Computed values

SiBr2(CH3)2 adsorbed on W(110) was studied in detailed balance with unit sticking on optB88-vdW//rev-vdW-DF2 (remark: the same calculation in rev-vdW-DF2 missed its lab check on binding energies), where its log10 of the thermal desorption rate constant k$_{des}$ in s⁻¹ at 200 °C equals 7.2, its log10 of the thermal desorption rate constant k$_{des}$ in s⁻¹ at 300 °C equals 8.7 and its log10 of the thermal desorption rate constant k$_{des}$ in s⁻¹ at 400 °C equals 9.8.
Within detailed balance with unit sticking on r2SCAN+rVV10//rev-vdW-DF2, AlF$_3$ adsorbed on the Mo (111) facet (remark: the same calculation in rev-vdW-DF2 missed its lab check on binding energies) is found to have a log10 of the thermal desorption rate constant k$_{des}$ in s⁻¹ at 200 °C of -23.0, a log10 of the thermal desorption rate constant k$_{des}$ in s⁻¹ at 300 °C of -16.0 and a log10 of the thermal desorption rate constant k$_{des}$ in s⁻¹ at 400 °C of -11.2.
Ni(EtCp)2 adsorbed on Ni/Si-terminated NiSi(111) was studied in detailed balance with unit sticking on rev-vdW-DF2 (remark: this method missed its lab check on binding energies), where its log10 of the thermal desorption rate constant k$_{des}$ in s⁻¹ at 200 °C equals -1.7, its log10 of the thermal desorption rate constant k$_{des}$ in s⁻¹ at 300 °C equals 2.1 and its log10 of the thermal desorption rate constant k$_{des}$ in s⁻¹ at 400 °C equals 4.8.
Al(CH$_3$CH(CH$_2$)CH$_3$)2I adsorbed on the Al/Sc-terminated Al$_3$Sc(111) surface was studied in detailed balance with unit sticking on r2SCAN+rVV10//rev-vdW-DF2 (remark: the same calculation in rev-vdW-DF2 missed its lab check on binding energies; an adsorbate has partly split; some starts fell apart, so it may be short-lived), where its log10 of the thermal desorption rate constant k$_{des}$ in s⁻¹ at 200 °C equals -3.2, its log10 of the thermal desorption rate constant k$_{des}$ in s⁻¹ at 300 °C equals 0.6 and its log10 of the thermal desorption rate constant k$_{des}$ in s⁻¹ at 400 °C equals 3.3.